Simulation summary

With r2SCAN, we obtain for a Zn atom (bonded to 5 O; 3.98 Å from the defect) at an O vacancy holding two H (charge +2; as one H on metal and a hydroxyl; the missing O was bonded to 3 In and 1 Zn; nearest metals In at 2.0 Å, In at 2.5 Å, In at 2.6 Å, Zn at 2.6 Å and In at 3.6 Å) in amorphous In-Ga-Zn oxide (In:Ga:Zn = 5:1:3) (remark: not checked against measurements; a learned potential made the glass; without the cell's charged background, about 0.2 eV higher per unit of positive charge; with the core hole its sign may differ) an initial-state contribution to the Zn 1s binding energy shift from the average over Zn atoms in the defect-free film of 0.13 eV and an initial-state ΔBE(Zn 1s) vs. the same atom without the defect of 0.15 eV.
With r2SCAN, we obtain for a Zn atom (bonded to 5 O; to 4 O without the defect; 3.71 Å from the defect) at an O vacancy (charge 0; the missing O was bonded to 2 In and 1 Zn; nearest metals In at 1.7 Å, Zn at 1.8 Å, In at 1.9 Å, In at 3.3 Å and Zn at 3.3 Å) in a-In–Ga–Zn–O with cation ratio In:Ga:Zn = 3:1:1 (remark: not checked against measurements; a learned potential made the glass; it may ionize in a larger cell; includes a lasting rearrangement of the glass; with the core hole its sign may differ) an initial-state contribution to the Zn 1s binding energy shift from the average over Zn atoms in the defect-free film of -0.25 eV and an initial-state ΔBE(Zn 1s) vs. the same atom without the defect of -0.10 eV.
With r2SCAN, we obtain for a Zn atom (bonded to 4 O; 2.40 Å from the defect) at interstitial H (charge +1; as a hydroxyl; nearest metals Zn at 2.4 Å, Zn at 2.6 Å, Zn at 2.9 Å, In at 2.9 Å and In at 3.4 Å) in a-In–Ga–Zn–O with cation ratio In:Ga:Zn = 1:1:2 (remark: not checked against measurements; a learned potential made the glass; without the cell's charged background, about 0.2 eV higher per unit of positive charge; with the core hole its sign may differ) an initial-state contribution to the Zn 1s binding energy shift from the average over Zn atoms in the defect-free film of 0.22 eV and an initial-state ΔBE(Zn 1s) vs. the same atom without the defect of 0.32 eV.
Calculations on a Zn atom (bonded to 4 O; 3.72 Å from the defect) at an O vacancy (charge 0; the missing O was bonded to 1 Ga and 3 Zn; nearest metals Zn at 1.7 Å, Ga at 1.8 Å, Zn at 2.2 Å, Zn at 3.3 Å and Zn at 3.5 Å) in reduced-density amorphous InGaZnO<sub>4</sub> (ρ = 5.53 g cm⁻³) with r2SCAN (remark: not checked against measurements; a learned potential made the glass; with the core hole its sign may differ) yield an initial-state contribution to the Zn 1s binding energy shift from the average over Zn atoms in the defect-free film of -0.25 eV and an initial-state ΔBE(Zn 1s) vs. the same atom without the defect of -0.01 eV.
With r2SCAN, we obtain for a Zn atom (bonded to 4 O; 3.91 Å from the defect) at an O vacancy holding one H (charge -1; as H on metal; the missing O was bonded to 1 In and 3 Zn; nearest metals Zn at 1.9 Å, Zn at 2.0 Å, Zn at 2.1 Å, In at 2.1 Å and Zn at 3.0 Å) in amorphous In-Zn mixed oxide with a molar In-to-Zn ratio of 1:3 (remark: not checked against measurements; a learned potential made the glass; it may ionize in a larger cell; metals trap two of the electrons, and in HSE06 such forms are almost never as stable as charge +1; without the cell's charged background, about 0.2 eV higher per unit of positive charge; with the core hole its sign may differ) an initial-state contribution to the Zn 1s binding energy shift from the average over Zn atoms in the defect-free film of 0.34 eV and an initial-state ΔBE(Zn 1s) vs. the same atom without the defect of 0.08 eV.
With r2SCAN, we obtain for a Zn atom (neighbours O at 1.90, 2.00, 2.02 and 2.04 Å; nearest metal Zn at 2.97 Å) in amorphous In-Ga-Zn oxide (In:Ga:Zn = 1:3:6) (defect-free, quenched sample 1) (remark: not checked against measurements; a learned potential made the glass) an initial-state contribution to the Zn 1s binding energy shift from the average over Zn atoms in the defect-free film of -0.08 eV.
Calculations on a Zn atom (neighbours O at 1.94, 1.98 and 2.01 Å; H at 1.62 Å; nearest metal Zn at 2.88 Å; 1.62 Å from the defect) at an O vacancy holding one H (charge -1; as H on metal; the missing O was bonded to 1 In and 3 Zn; nearest metals Zn at 1.6 Å, Zn at 1.8 Å, In at 2.0 Å, Zn at 2.1 Å and Zn at 3.5 Å) in a-In–Ga–Zn–O with cation ratio In:Ga:Zn = 1:1:4 with r2SCAN (remark: not checked against measurements; a learned potential made the glass; it may ionize in a larger cell; metals trap two of the electrons, and in HSE06 such forms are almost never as stable as charge +1; without the cell's charged background, about 0.2 eV higher per unit of positive charge; with the core hole its sign may differ) yield an initial-state contribution to the Zn 1s binding energy shift from the average over Zn atoms in the defect-free film of 0.42 eV and an initial-state ΔBE(Zn 1s) vs. the same atom without the defect of 0.63 eV.
Calculations on a Zn atom (bonded to 4 O; 2.83 Å from the defect) at interstitial H (charge +1; as a hydroxyl; nearest metals Zn at 2.2 Å, Ga at 2.5 Å, Ga at 2.8 Å, Zn at 2.8 Å and In at 3.0 Å) in a-In–Ga–Zn–O with cation ratio In:Ga:Zn = 3:1:2 with r2SCAN (remark: not checked against measurements; a learned potential made the glass; without the cell's charged background, about 0.2 eV higher per unit of positive charge; with the core hole its sign may differ) yield an initial-state contribution to the Zn 1s binding energy shift from the average over Zn atoms in the defect-free film of 0.14 eV and an initial-state ΔBE(Zn 1s) vs. the same atom without the defect of 0.21 eV.
Calculations on a Zn atom (bonded to 4 O; 3.19 Å from the defect) at an O vacancy (charge +2; the missing O was bonded to 4 Zn; nearest metals Zn at 2.0 Å, Zn at 2.4 Å, Zn at 2.4 Å, Zn at 2.5 Å and Zn at 3.2 Å) in amorphous In-Zn oxide (In:Zn = 1:5) with r2SCAN (remark: not checked against measurements; a learned potential made the glass; includes a lasting rearrangement of the glass; without the cell's charged background, about 0.2 eV higher per unit of positive charge; with the core hole its sign may differ) yield an initial-state contribution to the Zn 1s binding energy shift from the average over Zn atoms in the defect-free film of 0.10 eV and an initial-state ΔBE(Zn 1s) vs. the same atom without the defect of 0.21 eV.
With r2SCAN, we obtain for a Zn atom (bonded to 4 O; 3.38 Å from the defect) at an O vacancy holding one H (charge -1; as H on metal; the missing O was bonded to 3 In and 1 Ga; nearest metals Ga at 1.6 Å, In at 2.2 Å, In at 2.4 Å, In at 2.5 Å and Ga at 3.4 Å) in amorphous In-Ga-Zn oxide (In:Ga:Zn = 2:1:2) (remark: not checked against measurements; a learned potential made the glass; the structure isn't a minimum in HSE06; it may ionize in a larger cell; metals trap two of the electrons, and in HSE06 such forms are almost never as stable as charge +1; without the cell's charged background, about 0.2 eV higher per unit of positive charge; with the core hole its sign may differ) an initial-state contribution to the Zn 1s binding energy shift from the average over Zn atoms in the defect-free film of -0.19 eV and an initial-state ΔBE(Zn 1s) vs. the same atom without the defect of -0.45 eV.
Calculations on a Zn atom (bonded to 4 O; 3.21 Å from the defect) at interstitial H (charge -1; as H on metal; nearest metals Zn at 1.8 Å, In at 1.9 Å, Zn at 2.0 Å, Zn at 3.0 Å and In at 3.1 Å) in amorphous In-Zn oxide (In:Zn = 1:1) with r2SCAN (remark: not checked against measurements; a learned potential made the glass; it may ionize in a larger cell; usually not the lowest form at this charge; without the cell's charged background, about 0.2 eV higher per unit of positive charge; with the core hole its sign may differ) yield an initial-state contribution to the Zn 1s binding energy shift from the average over Zn atoms in the defect-free film of -0.01 eV and an initial-state ΔBE(Zn 1s) vs. the same atom without the defect of -0.07 eV.
Calculations on a Zn atom (bonded to 5 O; to 4 O without the defect; 3.55 Å from the defect) at an O vacancy (charge +2; the missing O was bonded to 1 Ga and 3 Zn; nearest metals Zn at 2.3 Å, Zn at 2.4 Å, Ga at 2.7 Å, Zn at 2.7 Å and Zn at 3.2 Å) in amorphous Ga-Zn mixed oxide with a molar Ga-to-Zn ratio of 1:5 with r2SCAN (remark: not checked against measurements; a learned potential made the glass; without the cell's charged background, about 0.2 eV higher per unit of positive charge; with the core hole its sign may differ) yield an initial-state contribution to the Zn 1s binding energy shift from the average over Zn atoms in the defect-free film of -0.09 eV and an initial-state ΔBE(Zn 1s) vs. the same atom without the defect of 0.30 eV.
With r2SCAN, we obtain for a Zn atom (bonded to 4 O; 3.86 Å from the defect) at an O vacancy (charge 0; the missing O was bonded to 2 In and 2 Zn; nearest metals In at 2.0 Å, Zn at 2.0 Å, Zn at 2.1 Å, In at 2.4 Å and Zn at 3.4 Å) in amorphous In-Zn mixed oxide with a molar In-to-Zn ratio of 1:2 (remark: not checked against measurements; a learned potential made the glass; it may ionize in a larger cell; with the core hole its sign may differ) an initial-state contribution to the Zn 1s binding energy shift from the average over Zn atoms in the defect-free film of -0.06 eV and an initial-state ΔBE(Zn 1s) vs. the same atom without the defect of 0.07 eV.
With r2SCAN, we obtain for a Zn atom (bonded to 3 O and 1 H; to 3 O without the defect; 1.69 Å from the defect) at interstitial H (charge -1; as H on metal; nearest metals Zn at 1.7 Å, Zn at 1.7 Å, In at 2.5 Å, Ga at 3.0 Å and Zn at 3.2 Å) in amorphous In-Ga-Zn oxide (In:Ga:Zn = 2:1:1) (remark: not checked against measurements; a learned potential made the glass; usually not the lowest form at this charge; without the cell's charged background, about 0.2 eV higher per unit of positive charge; with the core hole its sign may differ) an initial-state contribution to the Zn 1s binding energy shift from the average over Zn atoms in the defect-free film of -0.17 eV and an initial-state ΔBE(Zn 1s) vs. the same atom without the defect of -0.62 eV.
Calculations on a Zn atom (bonded to 4 O; 3.35 Å from the defect) at an O vacancy holding two H (charge +2; as one H on metal and a hydroxyl; the missing O was bonded to 1 In and 2 Ga; nearest metals Ga at 2.0 Å, In at 2.0 Å, Ga at 2.5 Å, Zn at 3.5 Å and Ga at 3.5 Å) in a-In–Ga–Zn–O with cation ratio In:Ga:Zn = 2:3:1 with r2SCAN (remark: not checked against measurements; a learned potential made the glass; without the cell's charged background, about 0.2 eV higher per unit of positive charge; with the core hole its sign may differ) yield an initial-state contribution to the Zn 1s binding energy shift from the average over Zn atoms in the defect-free film of -0.06 eV and an initial-state ΔBE(Zn 1s) vs. the same atom without the defect of 0.02 eV.
With r2SCAN, we obtain for a Zn atom (bonded to 4 O and 1 H; to 5 O without the defect; 1.99 Å from the defect) at an O vacancy holding one H (charge -1; as H on metal; the missing O was bonded to 2 In and 1 Zn; nearest metals In at 2.0 Å, Zn at 2.3 Å, In at 2.5 Å, Ga at 2.8 Å and Ga at 3.4 Å) in a-In–Ga–Zn–O with cation ratio In:Ga:Zn = 3:2:1 (remark: not checked against measurements; a learned potential made the glass; it may ionize in a larger cell; metals trap two of the electrons, and in HSE06 such forms are almost never as stable as charge +1; without the cell's charged background, about 0.2 eV higher per unit of positive charge; with the core hole its sign may differ) an initial-state contribution to the Zn 1s binding energy shift from the average over Zn atoms in the defect-free film of 0.08 eV and an initial-state ΔBE(Zn 1s) vs. the same atom without the defect of 0.71 eV.
Calculations on a Zn atom (bonded to 4 O; 3.99 Å from the defect) at interstitial H (charge +1; as a hydroxyl; nearest metals Ga at 2.5 Å, Zn at 2.5 Å, In at 3.0 Å, Ga at 3.4 Å and In at 3.4 Å) in a-In–Ga–Zn–O with cation ratio In:Ga:Zn = 1:4:1 with r2SCAN (remark: not checked against measurements; a learned potential made the glass; without the cell's charged background, about 0.2 eV higher per unit of positive charge; with the core hole its sign may differ) yield an initial-state contribution to the Zn 1s binding energy shift from the average over Zn atoms in the defect-free film of 0.29 eV and an initial-state ΔBE(Zn 1s) vs. the same atom without the defect of -0.09 eV.
With r2SCAN, we obtain for a Zn atom (bonded to 4 O; 2.71 Å from the defect) at interstitial H (charge +1; as a hydroxyl; nearest metals In at 2.4 Å, In at 2.6 Å, In at 2.7 Å, Zn at 2.7 Å and In at 3.1 Å) in a-In–Ga–Zn–O with cation ratio In:Ga:Zn = 4:1:1 (remark: not checked against measurements; a learned potential made the glass; without the cell's charged background, about 0.2 eV higher per unit of positive charge; with the core hole its sign may differ) an initial-state contribution to the Zn 1s binding energy shift from the average over Zn atoms in the defect-free film of 0.07 eV and an initial-state ΔBE(Zn 1s) vs. the same atom without the defect of 0.10 eV.
Calculations on a Zn atom (bonded to 5 O; to 4 O without the defect; 3.39 Å from the defect) at interstitial H (charge +1; as a hydroxyl; nearest metals Zn at 2.5 Å, In at 2.6 Å, In at 2.7 Å, In at 3.1 Å and Ga at 3.2 Å) in a-In–Ga–Zn–O with cation ratio In:Ga:Zn = 5:1:6 with r2SCAN (remark: not checked against measurements; a learned potential made the glass; without the cell's charged background, about 0.2 eV higher per unit of positive charge; with the core hole its sign may differ) yield an initial-state contribution to the Zn 1s binding energy shift from the average over Zn atoms in the defect-free film of 0.27 eV and an initial-state ΔBE(Zn 1s) vs. the same atom without the defect of 0.04 eV.
With r2SCAN, we obtain for a Zn atom (bonded to 4 O; 3.21 Å from the defect) at an O vacancy holding two H (charge 0; as two H on metals; the missing O was bonded to 4 In; nearest metals In at 2.1 Å, In at 2.2 Å, In at 2.6 Å, In at 2.6 Å and In at 3.3 Å) in a-In–Ga–Zn–O with cation ratio In:Ga:Zn = 4:2:3 (remark: not checked against measurements; a learned potential made the glass; with the core hole its sign may differ) an initial-state contribution to the Zn 1s binding energy shift from the average over Zn atoms in the defect-free film of -0.12 eV and an initial-state ΔBE(Zn 1s) vs. the same atom without the defect of -0.53 eV.
With r2SCAN, we obtain for a Zn atom (bonded to 5 O; 3.68 Å from the defect) at an O vacancy (charge +2; the missing O was bonded to 1 In, 1 Ga and 2 Zn; nearest metals Zn at 2.1 Å, Zn at 2.2 Å, In at 2.4 Å, Ga at 2.5 Å and In at 3.0 Å) in a-In–Ga–Zn–O with cation ratio In:Ga:Zn = 2:1:3 (remark: not checked against measurements; a learned potential made the glass; without the cell's charged background, about 0.2 eV higher per unit of positive charge; with the core hole its sign may differ) an initial-state contribution to the Zn 1s binding energy shift from the average over Zn atoms in the defect-free film of -0.17 eV and an initial-state ΔBE(Zn 1s) vs. the same atom without the defect of -0.02 eV.
With r2SCAN, we obtain for a Zn atom (bonded to 4 O; 2.44 Å from the defect) at interstitial H (charge +1; as a hydroxyl; nearest metals Ga at 2.3 Å, Zn at 2.4 Å, Ga at 2.5 Å, Zn at 2.7 Å and Ga at 2.9 Å) in amorphous In-Ga-Zn oxide (In:Ga:Zn = 1:2:1) (remark: not checked against measurements; a learned potential made the glass; without the cell's charged background, about 0.2 eV higher per unit of positive charge; with the core hole its sign may differ) an initial-state contribution to the Zn 1s binding energy shift from the average over Zn atoms in the defect-free film of 0.46 eV and an initial-state ΔBE(Zn 1s) vs. the same atom without the defect of 0.38 eV.
Calculations on a Zn atom (bonded to 4 O; 3.34 Å from the defect) at an O vacancy (charge +2; the missing O was bonded to 4 Zn; nearest metals Zn at 2.1 Å, Zn at 2.4 Å, Zn at 2.5 Å, Zn at 2.9 Å and Ga at 3.0 Å) in amorphous Ga-Zn mixed oxide with a molar Ga-to-Zn ratio of 1:2 with r2SCAN (remark: not checked against measurements; a learned potential made the glass; includes a lasting rearrangement of the glass; without the cell's charged background, about 0.2 eV higher per unit of positive charge; with the core hole its sign may differ) yield an initial-state contribution to the Zn 1s binding energy shift from the average over Zn atoms in the defect-free film of -0.33 eV and an initial-state ΔBE(Zn 1s) vs. the same atom without the defect of -0.09 eV.
Calculations on a Zn atom (bonded to 5 O; 3.38 Å from the defect) at interstitial H (charge -1; as a hydroxyl; nearest metals Ga at 2.4 Å, Ga at 2.5 Å, Zn at 2.5 Å, Ga at 2.7 Å and Ga at 2.9 Å) in amorphous Ga-Zn mixed oxide with a molar Ga-to-Zn ratio of 1:1 with r2SCAN (remark: not checked against measurements; a learned potential made the glass; metals trap two of the electrons, and in HSE06 such forms are almost never as stable as charge +1; includes a lasting rearrangement of the glass; without the cell's charged background, about 0.2 eV higher per unit of positive charge; with the core hole its sign may differ) yield an initial-state contribution to the Zn 1s binding energy shift from the average over Zn atoms in the defect-free film of -0.55 eV and an initial-state ΔBE(Zn 1s) vs. the same atom without the defect of 0.07 eV.
With r2SCAN, we obtain for a Zn atom (bonded to 4 O; 2.82 Å from the defect) at interstitial H (charge -1; as H on metal; nearest metals In at 1.8 Å, Ga at 2.7 Å, Ga at 2.7 Å, Zn at 2.8 Å and Zn at 2.9 Å) in a-In–Ga–Zn–O with cation ratio In:Ga:Zn = 1:3:2 (remark: not checked against measurements; a learned potential made the glass; usually not the lowest form at this charge; without the cell's charged background, about 0.2 eV higher per unit of positive charge; with the core hole its sign may differ) an initial-state contribution to the Zn 1s binding energy shift from the average over Zn atoms in the defect-free film of 0.25 eV and an initial-state ΔBE(Zn 1s) vs. the same atom without the defect of 0.02 eV.